Within HSE06-D3(BJ)//r2SCAN+rVV10, the reaction O-H* + P(NMe2)3 → O-P(NMe2)2* + HNMe2 (first ligand exchange) on α-cristobalite SiO2(101) with single silanols (one OH per surface Si) at 4.9 per nm² (1.63 nm² cell) (remark: not checked against measurements) is found to have a binding energy before reaction (negative if bound) of -1.01 eV, an E_rxn (separated products vs. separated reactants) of -1.01 eV, a reaction energy at the most stable site found, from separated reactants to separated products of -1.11 eV, an energy change from separated reactants to products still adsorbed on the surface of -1.19 eV and an energy cost of desorbing the gaseous product from the surface of 0.18 eV. Within HSE06-D3(BJ)//r2SCAN+rVV10 with a CCSD(T) cluster correction, the reaction O-H* + SiCl4 → O-SiCl3* + HCl (first ligand exchange) on Si(100)-2×1 surface with one OH and one H per dimer and all OH groups aligned on one side of the row (1.18 nm² cell) (remark: not checked against measurements) is found to have an initial-state adsorption energy ΔE_ads (negative if energetically favourable) of -0.41 eV, an energy of reaction ΔEr (reactants and products both separated) of -0.74 eV, a relative energy of the adsorbed product state before desorption (separated reactants = 0) of -0.91 eV and a ΔE for desorption of the volatile product of 0.16 eV.